CHCCHCHCC(ads) → CCCHCHCC(ads) + H(ads) on the Rh(100) surface by RPBE//rev-vdW-DF2 (remark: not checked against measurements) → surface reaction energy ΔE, each adsorbate in its own cell 0.17 eV
NH₃* + I* -> NH₂* + HI* on Al/Cu-terminated η2 CuAl (001) (lattice parameters b < c < a) by rev-vdW-DF2 (remark: this method missed its lab check; a lower minimum lies just before the saddle) → ΔE‡ from the separately adsorbed reactants 2.00 eV
HfZrO4 [Pc], W on Hf's site, polar orthorhombic phase, Hf and Zr in alternate (001) planes, charge 0, spin 1, about C1 symmetry by r2SCAN on HSE06 geometries → total net spin on hafnium atoms 0.03 electrons, total net spin on oxygen atoms 0.43 electrons, total net spin on tungsten atoms 1.47 electrons, total net spin on zirconium atoms 0.07 electrons
rutile stannic oxide, defect pair of an Al-for-Sn substitution and a Nb-for-Sn substitution, charge +1, spin 1/2, about Cs symmetry, nucleus: O with 1 Al at 1.93 Å and 2 Sn at 2.10 Å, 2.69 Å from the atom with the most spin, mean of 2 alike by DD-PBE0 on HSE06 geometries → ¹⁷O hyperfine coupling (Axx + Ayy + Azz)/3 -7.02 MHz, ¹⁷O anisotropic hfi parameter (A∥ − a)/2 -7.90 MHz, ¹⁷O NQCC 5.96 MHz, spin density integrated over the atom's Voronoi cell 0.044 electrons
wurtzite ZnO [P63mc], interstitial Fe, charge +2, 4 unpaired electrons, no free-carrier scattering, 1e20 defects/cm³ by r2SCAN + T-matrix and Boltzmann transport (remark: this method missed its lab check on dopants that give free carriers; the defect's scattering is probably a little low; leaves out scattering by the defect's spin or reorientation) → defect contribution to the mean phonon scattering rate at 1.5 THz 27 ns⁻¹, defect contribution to the mean phonon scattering rate at 2 THz 51 ns⁻¹, defect contribution to the mean phonon scattering rate at 3 THz 95 ns⁻¹, defect contribution to the mean phonon scattering rate at 4 THz 100 ns⁻¹
SiO₂ α-quartz (0001) with 9.7 geminal Si–OH per nm², following replacement of 9.7 OH per nm² with F, one impact of a neutral 50 eV Ar atom, vertical incidence, aimed 0.1 Å from the highest Si, line passing 0.91 Å from an F at z = +1.3 Å and 0.10 Å from an Si at z = 0 (z up from the top), slab 0 K, depth below the host's top atom, negative above by r2SCAN molecular dynamics (remark: one trajectory, not a mean) → r(projectile–nearest atom) at t = 0.8 fs 3.25 Å, r(projectile–nearest atom) at t = 5 fs 2.63 Å, r(projectile–nearest atom) at t = 9.2 fs 2.05 Å, r(projectile–nearest atom) at t = 13.4 fs 1.59 Å, r(projectile–nearest atom) at t = 19 fs 1.65 Å, r(projectile–nearest atom) at t = 24.9 fs 1.55 Å
dinickel silicide (Ni₂Si) [Pnma, orthorhombic], P trapped at a vacancy of Si, P in 9-fold Ni coordination by r2SCAN+rVV10 on rescaled r2SCAN geometries (remark: not checked against measurements; the lowest interstitial has a host atom off its site, which may take a high barrier to reach; in the undisturbed crystal it would dissolve less, bind to vacancies more strongly and perhaps move faster) → ZPE-uncorrected E_bind(P_i–vacancy) with attraction taken as positive 5.12 eV, zero-point-corrected vacancy binding energy E_bind of interstitial P (ZPE from r2SCAN, positive when binding is favorable) 5.14 eV
monoclinic gallia, defect pair of a Cl-for-O substitution and a Zn-for-Ga substitution, charge-state-specific ground-state geometry by HSE06 (remark: not checked against measurements) → algebraically smallest eigenvalue of Pij, the elastic dipole tensor, in the +2 charge state with EF at the valence-band edge (positive if the crystal expands) 6.6 eV, middle of the three eigenvalues of the elastic dipole P, charge state q = +2, Fermi level pinned at the VBM, P > 0 for expansion 18.5 eV, highest principal component of the elastic dipole tensor, P_max (charge state +2, Fermi level at the valence band maximum, positive for expansion of the host) 20.9 eV
vacant O site in amorphous In–Ga–Sn oxide (In:Ga:Sn = 4:1:1), site-averaged (4 sites), O site coordinated by 3 In + 1 Ga by HSE06 (remark: a learned potential made the glass; not checked against measurements) → lowest single-hop barrier, charge +2, vacancy moving 0.54 eV
amorphous gallium-zinc oxide (1:2 Ga:Zn), O atom (bonded to 1 Ga and 3 Zn; 1.85 Å from the defect) at interstitial H (charge +1; as a hydroxyl; nearest metals Ga at 2.4 Å, Zn at 2.5 Å, Zn at 2.5 Å, Zn at 2.7 Å and Zn at 2.7 Å) by HSE06 on r2SCAN geometries (remark: such values missed their lab check; a learned potential made the glass; includes a lasting rearrangement of the glass; the sign means little, as η is near 1) → ¹⁷O quadrupolar coupling constant C_Q 3.11 MHz
Ti substituting for Si at the (111) twin boundary in MnP-type NiSi, one solute atom per 1.14 nm² by r2SCAN (remark: not checked against measurements; the cut leaves faces that lie above the crystal's plain ones) → Rice-Wang embrittlement energy per solute atom, signed negative for embrittlers and positive for cohesion enhancers, solute at its lowest-energy site on either fracture surface -0.42 eV, change in the Griffith work of interfacial separation due to the solute (most stable site on either fracture surface) -0.06 J m-2, segregation energy at the free surface for the solute in its preferred site on either fracture surface, zero at a substitutional site in bulk NiSi (negative = segregates) -0.84 eV
amorphous gallium-zinc oxide (5:1 Ga:Zn), O atom (bonded to 2 Ga and 2 Zn; 3.99 Å from the defect) at interstitial H (charge +1; as a hydroxyl; nearest metals Ga at 2.4 Å, Ga at 2.5 Å, Ga at 2.9 Å, Ga at 3.0 Å and Ga at 3.0 Å) by HSE06 on r2SCAN geometries (remark: such values missed their lab check; a learned potential made the glass; the sign means little, as η is near 1) → ¹⁷O quadrupolar coupling constant C_Q -1.90 MHz
amorphous In-Zn oxide (In:Zn = 1:2), Zn atom (bonded to 4 O; 2.49 Å from the defect) at an O vacancy with one H 4.2 Å away (charge -1; as H on metal; the missing O was bonded to 2 In and 2 Zn; the metals nearest to the vacant site are In at 1.6 Å, Zn at 2.0 Å, Zn at 2.5 Å, In at 3.1 Å and Zn at 3.3 Å) by r2SCAN (remark: not checked against measurements; a learned potential made the glass; it may ionize in a larger cell; metals trap two of the electrons, and in HSE06 such forms are almost never as stable as charge +1; without the cell's charged background, about 0.2 eV higher per unit of positive charge; with the core hole its sign may differ) → Zn 1s binding energy shift without final-state effects, relative to the Zn average in the defect-free film -0.19 eV, initial-state contribution to the Zn 1s binding energy shift, referenced to the same atom with no defect present -0.31 eV
clean Ir(111) surface, C atom (in C9H15Pt; bonded to H, 2 C and Pt, and to Ir of the surface; one of 2 alike) of the adsorbed product of the step Pt(MeCp)Me3 → C9H15Pt* + H* (Pt(MeCp)Me3 dissociates at a C-H bond of the ring's methyl), at a coverage of 0.98/nm² by RPBE ΔSCF on r2SCAN+rVV10 geometries (remark: not checked against measurements; the product may have lower forms) → core-level C 1s binding-energy shift (relative to C bonded to H, 2 C and Pt in gaseous Pt(MeCp)Me3, C-C 1.43 Å, C-Pt 2.33 Å, after adding the adsorbate-free surface's work function) 0.08 eV
single hafnium adatom at an A-type step, with its square microfacet, on Pt(111) by PBEsol (remark: the same calculation in r2SCAN+rVV10 missed its lab check on metal adatoms; the adatom is metastable, as it's lower once it enters or rearranges the surface) → adsorption energy at the step foot, relative to the free atom (negative = bound) -10.129 eV
ZrO₂(-111) (monoclinic, clean surface), ordered monolayer of the thiol C12H23F3S (R-SH → RS* + H*, R = 12,12,12-trifluorododecyl, H* on a surface anion), Γ = 4.51 molecules nm⁻², 2/cell by optB88-vdW on rev-vdW-DF2 geometries (remark: this kind of calculation missed its lab check; such changes were mostly too negative; protons moved, so the layer isn't quite the equation's product) → vacuum level shift ΔE_vac on coating, excluding band bending 0.88 eV
amorphous InGaZnO₄ with a surface OH density of 6.9 nm⁻², band of the antisymmetric Al-C stretch of CH3 bonded to Al (mixed with the skeletal bend at Al bonded to two C and two O; one mode per cell) at the reacting site after the step O-H* + AlMe3 → O-AlMe2* + CH4, 1.2 nm² supercell by r2SCAN+rVV10 (remark: not checked against measurements; one small patch, and a learned potential made the glass; the product may have lower forms) → IIR per cell (E ⊥ surface) 5.6 km/mol
conversion of adsorbed N₂O to adsorbed N₂ plus adsorbed oxygen on Ru(0001) covered beforehand by 2.9 TMM per nm², 1.02 nm² cell, tmm: trimethylenemethane by rev-vdW-DF2 (remark: not checked against measurements) → surface reaction energy ΔE, each adsorbate in its own cell -2.51 eV
clean Cu(111) surface, O atom (bonded to C and Si, and to Cu of the surface; one of 2 alike) of intact adsorbed SiMe2(OMe)2, at a coverage of 1.14/nm² by PBEsol ΔSCF on r2SCAN+rVV10 geometries (remark: its lab check passed, but had no case like this; the hole is probably overscreened in this small cell) → O 1s binding energy (referenced to the Fermi level, calibrated to one measured line) 532.81 eV
MoC [P-6m2], Si migration by the vacancy mechanism, on C's site, paired with a vacancy of C by optB86b-vdW on r2SCAN geometries (remark: not checked against measurements; activation energies built on it missed their lab check) → barrier to migration parallel to the (001) plane 2.41 eV, upper bound on the 3D migration barrier 5.12 eV, E_saddle,max (solute hops) − E_min (solute–vacancy pair) 1.73 eV
HfO₂:Tm (Pca2₁, 6.25% cation-site substitution, 1.56% of O sites vacant for charge balance), no applied stress, one quasirandom Hf₃₀Tm₂O₆₃ supercell, single-domain homogeneous reversal by way of the T phase (P4_2/nmc) by r2SCAN+rVV10 (remark: not checked against measurements; the tetragonal structure is distorted) → barrier height for polarization switching 66.0 meV per formula unit, total energy change on polarization reversal with the dopant configuration frozen 14.3 meV per formula unit, Ps along c (ΔP/2) 49.6 μC/cm2
hexafluoroacetylacetone (enol) adsorbed on Si(111), with one Cl on each top Si atom, coverage 0.87 per nm², intact by ωB97M-V//r2SCAN+rVV10 (remark: not checked against measurements) → adsorption energy E_ads (negative = exothermic) -0.45 eV
hafnium orthosilicate (HfSiO₄) [I4₁/amd, tetragonal], defect pair of an Al-for-Si substitution and an O vacancy defect, charge 0, spin 1/2, about Cs symmetry, nucleus: Si with 4 O at 1.63 to 1.65 Å, 5.46 Å from the atom with the most spin by HSE06 (remark: the isotropic part lacks core polarization) → smallest-magnitude principal value of the ²⁹Si hyperfine tensor -16.9 MHz, intermediate-magnitude principal value of the ²⁹Si hyperfine tensor -17.0 MHz, largest-magnitude principal value of the ²⁹Si hyperfine tensor -19.0 MHz
zinc-blende SiGe, defect pair of H at an interstitial site and O at an interstitial site, ordered-alloy cell, spin magnetization 0 μB with defect charge +1 and 1 μB with defect charge 0, defect charge +1 taken in a metastable atomic arrangement by HISS (remark: one charge is never the lowest (negative U)) → configuration coordinate displacement ΔQ for the +1/0 transition 7.13 amu^½ Å, ΔR_max between charge states +1 and 0 1.13 Å
Zn-site Sn near the a-Al₂O₃/a-InGaZn₄O₇ interface, 7.0 Å into the amorphous InGaZn4O7 from interface 2, at a site bonded to 4 O, Fermi level at the VBM of amorphous InGaZn4O7, against grey Sn and hcp Zn by HSE06 (remark: one site in one model; a hybrid's energy for a metal is a doubtful reference; not checked against measurements) → defect formation energy in charge state +2 -4.14 eV
amorphous In-Ga-Zn-O (In:Ga:Zn = 4:2:3), O atom (bonded to 2 In and 1 Zn; 2.99 Å from the defect) at an O vacancy with one H 3.4 Å away (charge -1; as H on metal; the missing O was bonded to 1 In, 1 Ga and 2 Zn; the metals nearest to the vacant site are In at 1.4 Å, In at 2.1 Å, In at 2.1 Å, Zn at 3.0 Å and Ga at 3.4 Å) by r2SCAN (remark: such values missed their lab check; a learned potential made the glass; metals trap two of the electrons, and in HSE06 such forms are almost never as stable as charge +1) → ¹⁷O quadrupolar coupling constant C_Q 6.26 MHz, ηQ 0.34
amorphous In-Ga-Zn-O (In:Ga:Zn = 4:1:1), In atom (bonded to 5 O; to 6 O without the defect; 2.17 Å from the defect) at an O vacancy (charge +2; the missing O was bonded to 4 In; nearest metals In at 2.2 Å, In at 2.4 Å, In at 2.5 Å, In at 2.7 Å and In at 3.6 Å) by LAK on r2SCAN geometries (remark: such values missed their lab check, which had only other elements; a learned potential made the glass) → quadrupole coupling constant C_Q of ¹¹⁵In 298 MHz
loss of SiH₃ from adsorbed Si₃H₈, giving SiH₃SiH₂* and SiH₃*, on Si-terminated NiSi₂(111) already carrying 1.7 PF₃ per nm², 1.15 nm² surface supercell by optB88-vdW//rev-vdW-DF2 (remark: the same calculation in rev-vdW-DF2 missed its lab check on clean surfaces' barriers; any barrier to entering the layer is left out; only an estimate, as no saddle converged) → transition-state energy referenced to the vapor-phase reactant 0.17 eV
MgZn3Se4 [P-43m], Ir on Mg's site, an ordered alloy by G0W0 from r2SCAN + r2SCAN relaxation energies (remark: spin-orbit coupling matters here, and is left out; less sure for a partly filled d or f shell; a charge may not be stable; an unsure finite-size correction; the host's gap may be too narrow; not converged with the cell's size; not checked against measurements) → triple donor level (+2/+3) above Ev 0.18 eV
4H-SiC [P63mc], B on C's site next to a vacancy of Si, on the hexagonal site of C and the hexagonal site of Si, net spin 0 μB at charge +1 and 1 μB at charge 0 by DD-r2SCAN (remark: one charge is never the lowest (negative U); the same atoms are lower as another defect; the spin is unsure; it has rearranged away from the named sites; the carrier changes its orbital on the way; such barriers missed their lab check, and real ones can be far lower) → Marcus activation energy for electron capture by the defect in charge state +1 0.16 eV, classical hole capture barrier at charge 0 from the configuration coordinate diagram 2.27 eV, ΔEb for h⁺ capture (Marcus), initial charge state 0 1.39 eV
amorphous In-Ga-Zn-O (In:Ga:Zn = 3:2:1), Ga atom (bonded to 4 O; 3.68 Å from the defect) at an O vacancy holding one H (charge +1; as H on metal; the missing O was bonded to 1 In, 1 Ga and 2 Zn; nearest metals In at 2.0 Å, Zn at 2.1 Å, Zn at 2.3 Å, Ga at 2.5 Å and In at 3.6 Å) by LAK on r2SCAN geometries (remark: such values missed their lab check; a learned potential made the glass; includes a lasting rearrangement of the glass) → ⁷¹Ga quadrupolar coupling constant C_Q 4.3 MHz
reaction of HCl with GaCl₂(H₂O)–AsH₂ (model compound for GaAs) that cleaves the Ga–As linkage in aqueous solution, with 3 extra waters treated explicitly, 1 mol L⁻¹ preassembled etchant, metal first coordinates the incoming group by LC-ωPBE-D3(BJ)/SMD//B3LYP-D4 (remark: this method missed its lab check; includes the metal's uptake of water; the metal may hold too few waters) → free energy of intermediate 2, with the bond unbroken and a new non-aqua ligand on the metal centre, relative to the isolated reactants at 25 °C -11.9 kJ/mol